{"compound": "Mo4ReS5Se5", "space_group": "#1", "system": "As_Se defect (site 4 of 5), 1-in-10 replacement", "method": "r²SCAN+D3(BJ)", "cell length a [Å]": 3.248, "b-axis lattice constant [Å]": 6.604, "c-axis lattice parameter [Å]": 14.02, "⟨dNN⟩ (dopant site, 3-fold coordination) [Å]": 2.550, "lattice volume change on a per-atom basis [%]": -0.242}
{"compound": "Ba2BiIrN", "space_group": "#123", "system": "Ru_Ir defect, 1-in-6 replacement", "method": "r2SCAN meta-GGA", "cell length a [Å]": 6.158, "c-axis lattice parameter [Å]": 3.730, "⟨dNN⟩ (dopant site, 2-fold coordination) [Å]": 1.871, "lattice volume change on a per-atom basis [%]": -0.162}
{"compound": "Ca2InNi4Sb3", "space_group": "#21", "system": "Ba_Ca defect, 1-in-6 replacement", "method": "r2SCAN meta-GGA", "cell length a [Å]": 6.203, "b-axis lattice constant [Å]": 6.210, "c-axis lattice parameter [Å]": 10.31, "⟨dNN⟩ (dopant site, 16-fold coordination) [Å]": 3.409, "lattice volume change on a per-atom basis [%]": 2.064}
{"compound": "AlC2W", "space_group": "#156", "system": "B_C defect (next to 1 Al and 3 W), 1-in-18 replacement", "method": "r2SCAN meta-GGA", "cell length a [Å]": 3.329, "c-axis lattice parameter [Å]": 5.295, "⟨dNN⟩ (dopant site, 4-fold coordination) [Å]": 2.122, "lattice volume change on a per-atom basis [%]": 0.666}
{"compound": "RuTa5", "system": "(010) thin film, thickness ≈ 14 Å, indexed as {110} in the underlying cubic cell", "method": "DFT (PBEsol)", "cell length a [Å]": 3.204, "b-axis lattice constant [Å]": 4.609, "avg. NN distance rNN [Å]": 2.729, "height difference Δz between the highest and lowest atoms [Å]": 11.34}
{"compound": "Pd4Si3Sr2Zn", "space_group": "#115", "system": "Sb_Si defect (4-fold site), 1-in-12 replacement", "method": "r2SCAN meta-GGA", "cell length a [Å]": 4.379, "c-axis lattice parameter [Å]": 9.916, "⟨dNN⟩ (dopant site, 4-fold coordination) [Å]": 2.697, "lattice volume change on a per-atom basis [%]": 1.468}
{"compound": "Cu2O5W", "space_group": "#12", "method": "r2SCAN meta-GGA", "cell length a [Å]": 9.543, "b-axis lattice constant [Å]": 6.476, "c-axis lattice parameter [Å]": 8.079}
{"compound": "CoNi2Ru", "space_group": "#187", "method": "DFT (PBEsol)", "cell length a [Å]": 2.547, "c-axis lattice parameter [Å]": 8.074}
{"compound": "La2Cu2Ga", "space_group": "C2/m", "system": "Zn substituting for Cu, 1 in 14", "method": "r2SCAN meta-GGA", "cell length a [Å]": 7.009, "b-axis lattice constant [Å]": 9.259, "c-axis lattice parameter [Å]": 4.329, "⟨dNN⟩ (dopant site, 10-fold coordination) [Å]": 2.979, "lattice volume change on a per-atom basis [%]": 0.681}
{"compound": "Ba2LaO6Ta", "space_group": "#148", "system": "In_Ta defect, 1-in-4 replacement", "method": "r2SCAN meta-GGA", "cell length a [Å]": 6.167, "c-axis lattice parameter [Å]": 14.84, "⟨dNN⟩ (dopant site, 6-fold coordination) [Å]": 2.124, "lattice volume change on a per-atom basis [%]": 0.595}
{"compound": "LaInO", "space_group": "P4/nmm", "method": "r2SCAN meta-GGA", "cell length a [Å]": 4.093, "c-axis lattice parameter [Å]": 8.574, "density ρ [g cm⁻³]": 6.238, "avg. NN distance rNN [Å]": 2.636, "separation of the closest pair of atoms [Å]": 2.371}
{"compound": "S5SeZn6", "space_group": "#6", "method": "r2SCAN meta-GGA", "cell length a [Å]": 6.656, "b-axis lattice constant [Å]": 3.843, "c-axis lattice parameter [Å]": 9.414}
{"compound": "FeIr5", "space_group": "Cmmm", "method": "r2SCAN meta-GGA", "cell length a [Å]": 3.835, "b-axis lattice constant [Å]": 11.45, "c-axis lattice parameter [Å]": 3.814}
{"compound": "24R-CSi", "space_group": "#160", "system": "Li_Si defect (site 4 of 8), dopant: Li, 3.12%", "method": "r2SCAN meta-GGA", "cell length a [Å]": 3.086, "c-axis lattice parameter [Å]": 60.59, "⟨dNN⟩ (dopant site, 4-fold coordination) [Å]": 2.091, "lattice volume change on a per-atom basis [%]": 0.759}
{"compound": "β-GaS", "space_group": "#194", "system": "Hf_Ga defect, 1-in-16 replacement", "method": "r²SCAN+D3(BJ)", "cell length a [Å]": 3.601, "c-axis lattice parameter [Å]": 15.59, "⟨dNN⟩ (dopant site, 4-fold coordination) [Å]": 2.463, "lattice volume change on a per-atom basis [%]": 1.726}
{"compound": "Ti2SnS6", "space_group": "P-31m", "system": "In substituting for Ti, 1 in 6", "method": "r²SCAN+D3(BJ)", "cell length a [Å]": 6.169, "c-axis lattice parameter [Å]": 5.664, "⟨dNN⟩ (dopant site, 6-fold coordination) [Å]": 2.590, "lattice volume change on a per-atom basis [%]": 0.936}
{"compound": "FeO4V2", "space_group": "#227", "system": "Ti_V defect, 1-in-8 replacement", "method": "DFT (PBEsol)", "cell length a [Å]": 8.303, "⟨dNN⟩ (dopant site, 6-fold coordination) [Å]": 2.011, "lattice volume change on a per-atom basis [%]": 0.470}
{"compound": "BN", "space_group": "#187", "system": "Au_B defect (site 1 of 2), dopant: Au, 12.5%", "method": "r²SCAN+rVV10", "cell length a [Å]": 2.529, "c-axis lattice parameter [Å]": 6.909, "⟨dNN⟩ (dopant site, 3-fold coordination) [Å]": 2.160}
{"compound": "InTe", "space_group": "Fm-3m", "system": "Pd substituting for In, 1 in 27", "method": "r2SCAN meta-GGA", "cell length a [Å]": 6.205, "⟨dNN⟩ (dopant site, 6-fold coordination) [Å]": 2.888, "lattice volume change on a per-atom basis [%]": -1.576}
{"compound": "BiGaO3", "space_group": "#14", "system": "Zn_Ga defect, 1-in-8 replacement", "method": "HSE06 hybrid DFT", "cell length a [Å]": 7.413, "b-axis lattice constant [Å]": 5.231, "c-axis lattice parameter [Å]": 8.037, "⟨dNN⟩ (dopant site, 5-fold coordination) [Å]": 2.137, "lattice volume change on a per-atom basis [%]": -4.742}
{"compound": "B6Y", "space_group": "#221", "system": "Ta_Y defect, 1-in-4 replacement", "method": "DFT (PBEsol)", "cell length a [Å]": 4.075, "⟨dNN⟩ (dopant site, 24-fold coordination) [Å]": 3.041, "lattice volume change on a per-atom basis [%]": -0.025}
{"compound": "In7P6Sb", "space_group": "#8", "method": "r2SCAN meta-GGA", "cell length a [Å]": 7.338, "b-axis lattice constant [Å]": 4.237, "c-axis lattice parameter [Å]": 24.45}
{"compound": "CaI4Li2", "space_group": "#12", "method": "HSE06 hybrid DFT", "cell length a [Å]": 14.97, "b-axis lattice constant [Å]": 4.622, "c-axis lattice parameter [Å]": 7.775, "density ρ [g cm⁻³]": 3.558, "avg. NN distance rNN [Å]": 2.803, "β angle of the conventional unit cell [degrees]": 103.1}
{"compound": "AuCaF4", "space_group": "#140", "method": "r2SCAN meta-GGA", "cell length a [Å]": 5.533, "c-axis lattice parameter [Å]": 11.07}
{"compound": "Pd3B", "space_group": "Pnma", "system": "Ag substituting for Pd (14-fold site), 4.17% Ag", "method": "r2SCAN meta-GGA", "cell length a [Å]": 5.495, "b-axis lattice constant [Å]": 7.653, "c-axis lattice parameter [Å]": 4.863, "⟨dNN⟩ (dopant site, 2-fold coordination) [Å]": 2.340, "lattice volume change on a per-atom basis [%]": 0.566}
{"compound": "F6Na2Th", "space_group": "#150", "system": "Cl_F defect (3-fold site), 1-in-18 replacement", "method": "HSE06 hybrid DFT", "cell length a [Å]": 6.045, "c-axis lattice parameter [Å]": 3.857, "⟨dNN⟩ (dopant site, 3-fold coordination) [Å]": 2.813, "lattice volume change on a per-atom basis [%]": 3.810}
{"compound": "HfTiNiSi2", "space_group": "I-4m2", "method": "r2SCAN meta-GGA", "cell length a [Å]": 3.803, "c-axis lattice parameter [Å]": 10.53}
{"compound": "AlCr3Hf2", "space_group": "#166", "method": "r2SCAN meta-GGA", "cell length a [Å]": 4.921, "c-axis lattice parameter [Å]": 13.00}
{"compound": "Al6CoCu3", "space_group": "#156", "method": "r2SCAN meta-GGA", "cell length a [Å]": 4.079, "c-axis lattice parameter [Å]": 9.839}
{"compound": "ordered PbSe0.5Te0.5", "space_group": "#25", "method": "r2SCAN meta-GGA", "cell length a [Å]": 4.490, "b-axis lattice constant [Å]": 6.363, "c-axis lattice parameter [Å]": 4.587}
{"compound": "Mg2HfO4", "space_group": "I41/amd", "method": "HSE06 hybrid DFT", "cell length a [Å]": 8.590}
{"compound": "ilmenite-type O3SnZn", "system": "Au_Sn defect, 1-in-8 replacement", "method": "r2SCAN meta-GGA", "cell length a [Å]": 5.310, "c-axis lattice parameter [Å]": 14.07, "⟨dNN⟩ (dopant site, 6-fold coordination) [Å]": 2.115, "lattice volume change on a per-atom basis [%]": 0.182}